Simulation summary

crystal & symmetry & case & theory & remark & result \\
\hline
HfZrN2 & P-3m1 & P-3m1 order with 12% unlike pairs & MS2 & - & density of states within about 0.4 eV of the Fermi level 0.260 states/eV per atom \\
CoNi3Si8 & Cmmm & +1.5% uniaxial strain along [001] & vdW-DF & - & density of states within about 0.4 eV of the Fermi level 0.216 states/eV per atom \\
K$_{4}$Pd$_{3}$AuPb$_{4}$ & C222 & - & r²SCAN & - & density of states within about 0.4 eV of the Fermi level 0.351 states/eV per atom \\
TaV$_{5}$C$_{4}$Si$_{2}$ & P$\bar{3}$m1 & - & PBE+SOC & - & density of states within about 0.4 eV of the Fermi level 0.647 states/eV per atom \\
Sr$_{3}$Zr$_{2}$NbO$_{9}$ & P$\bar{3}$m1 & - & PBEsol & - & density of states within about 0.4 eV of the Fermi level 0.193 states/eV per atom \\
Pb$_{2}$SnSe$_{3}$ & Pmmm & external pressure of 4.5 GPa & SCAN & - & density of states within about 0.4 eV of the Fermi level 0.351 states/eV per atom \\
Co$_{3}$Ni$_{2}$Si$_{10}$ & Immm & uniaxially strained by -1.2% along [100] & PBE & - & density of states within about 0.4 eV of the Fermi level 0.218 states/eV per atom; energy relative to the unstrained cell 1.272 meV/atom; uniaxial stress, positive in tension -2.572 GPa \\
ZrV$_{2}$TaSi$_{8}$ & C222 & - & PBE & - & density of states within about 0.4 eV of the Fermi level 0.382 states/eV per atom \\
Nb$_{3}$MoRu$_{5}$Co$_{3}$ & Pmm2 & uniaxially strained by +2% along [001] & LDA & - & density of states within about 0.4 eV of the Fermi level 1.015 states/eV per atom; energy relative to the unstrained cell 2.920 meV/atom; uniaxial stress, positive in tension 4.113 GPa \\
Sr3HfMn2O9 & P4/mmm & - & PBEsol & not the ground state & density of states within about 0.4 eV of the Fermi level 0.363 states/eV per atom; spin polarisation near the Fermi level 74.82 %; largest spin moment on one atom 2.660 μB \\
NbSeS & P$\bar{6}$m2 & - & PBE+D3(BJ) & doubtful & density of states within about 0.4 eV of the Fermi level 0.692 states/eV per atom \\
Zr$_{7}$NbC$_{4}$ & R3m & with the lattice vectors of Ti$_{7}$NbC$_{4}$ & PBE & - & density of states within about 0.4 eV of the Fermi level 0.508 states/eV per atom \\